Computed values

| compound | space group | theory | result |
|---|---|---|---|
| Y₃Sc₃ReTe₂ | P-62m | DFT-r2SCAN | mean Bader atomic volume of yttrium 18.8 Å³; mean Bader atomic volume of scandium 14.0 Å³; mean Bader atomic volume of rhenium 46.4 Å³; mean Bader atomic volume of tellurium 39.6 Å³ |
| K₂In₂GeO₆ | C2/m | DFT-r2SCAN | computed VBM–CBM gap 3.0 eV |
| Cr₂Pd₂C | R-3m | DFT-r2SCAN | maximum spin moment within an atomic sphere 1.89 μ_B |
| Tl₃Co₂Br₈ | P-1 | r2SCAN+U+rVV10 | Tl 6s electron count per atom (filled states) 1.9; mean energy of the filled thallium 6s states measured from the Fermi level -3.55 eV; Tl 6p electron count per atom (filled states) 0.9; Co 3d electron count per atom (filled states) 7.3; mean energy of the filled cobalt 3d states measured from the Fermi level -3.36 eV; Br 4p electron count per atom (filled states) 5.4 |
| ScPd2Al4 | Pnma | DFT-r2SCAN | 450 nm reflectance 51 %; 550 nm reflectance 50 %; 633 nm reflectance 53 %; 650 nm reflectance 54 % |
| C4H10SeSn | P21/c | r2SCAN+rVV10 shifted to the HSE06 gap | optical absorption edge at 1 μm⁻¹ (direct transitions only) 4.14 eV; computed absorption onset relative to the band gap 0.03 eV; optical absorption edge at 10 μm⁻¹ (direct transitions only) 5.97 eV; direct absorption coefficient at 589 nm 0.00 per μm; theoretical maximum power conversion efficiency of a 0.5 μm thick solar cell from direct absorption 0.0 % |
| Tl₃MnV₂F₉ | P-3m1 | r2SCAN+U | net magnetic moment μ 0.3 μB/atom |
| Ti₃Te₂Se₂ | C2/m | DFT-r2SCAN | mean Bader atomic volume of titanium 11.3 Å³; mean Bader atomic volume of tellurium 33.7 Å³; mean Bader atomic volume of selenium 29.1 Å³ |
| YAgTe2 | P3m1 | r2SCAN+rVV10 | elastic constant C11 75.8 GPa; elastic constant C12 38.6 GPa; elastic constant C13 37.2 GPa; elastic constant C33 68.2 GPa; elastic constant C44 7.6 GPa; elastic constant C14 1.0 GPa |
| CaAgCu2Cl6 | P-1 | r2SCAN+U | computed E_g^dir 0.40 eV |
| FrTa(AsO₄)₂ | C2/m | DFT-HSE06 | computed VBM–CBM gap 4.9 eV |
| La₂MgCoSn | P4/mmm | DFT-r2SCAN | absolute value of the nuclear quadrupole coupling constant of magnesium 19.9 MHz; highest NQR transition frequency for Mg 5.97 MHz; Co-site V_zz -13.1 ×10²¹ V/m²; EFG asymmetry (Co) 0.00; absolute value of the nuclear quadrupole coupling constant of cobalt 133 MHz; highest NQR transition frequency for Co 28.5 MHz |